- P on Si's site with added H near the interface of SiO2 on the polar faces of 4H-SiC, 3.2 Å into the 4H-SiC from interface 1, the Si face, (0001), of 4H-SiC against SiO2: r2SCAN (remark: one site in one model; not checked against measurements) hydrogen binding energy (> 0 if bound) relative to the interstitial 7.0 Å within 4H-SiC, EF at mid-gap of 4H-SiC 0.40 eV, E_bind(H) w.r.t. H_i 7.0 Å into 4H-SiC, positive if bound, EF at CBM(4H-SiC) 0.58 eV